Calculated properties

Q: What does PBEsol give for tetragonal Fe$_6$PtPdNi$_2$ [P4mm, tetragonal]?
A: The mean atomic volume is 12.0 Å^3/atom.

Q: What does PET-MAD-S 1.6 (machine-learned potential) give for Ti4P5 [I4/m]?
A: The mean atomic volume is 16.6 Å^3/atom.

Task: estimate the HSE06 result for PbPtF6 [R-3m].
Answer: mean atomic volume 14.0 Å^3/atom

Q: What does SevenNet-l3i5 (machine-learned potential) give for Rh3Ni5 [Cmmm]?
A: The mean atomic volume is 12.3 Å^3/atom.

Task: estimate the PBEsol result for hexagonal FeZn$_2$Ga$_6$ [P$\bar{6}$2m, hexagonal].
Answer: mean atomic volume 15.3 Å^3/atom

Task: estimate the r²SCAN result for monoclinic CoNi$_4$ [C2/m, monoclinic].
Answer: mean atomic volume 10.6 Å^3/atom

Task: estimate the PBEsol result for monoclinic Na$_5$HF$_4$ [C2/m, monoclinic].
Answer: mean atomic volume 12.6 Å^3/atom

Q: What does r²SCAN give for tetragonal ordered Na$_{0.5}$Li$_{0.5}$CaTlSn [P$\bar{4}$m2, tetragonal]?
A: The mean atomic volume is 26.5 Å^3/atom.